Calculated properties

Ge5Si2C [P3m1, No. 156], -0.5% biaxial strain in the (0001) plane, indexed on the ordered cell
functional: PW91
DOS within ~0.4 eV of E_F: 0.105 states/eV per atom

RuRhAgAl [F-43m], (110) surface, 4.4 Å film
functional: DFT-PBE
DOS within ~0.2 eV of E_F: 1.808 states/eV per atom